{"formula": "φ-In2Ag", "sg": "I4/mcm", "case": "Ta dopant on an Ag site, substitution level 1/8", "xc": "r2SCAN+D3(BJ)+SOC", "near-Fermi-level density of states (DOS, window half-width ≈ 0.4 eV) [states/eV per atom]": 0.439}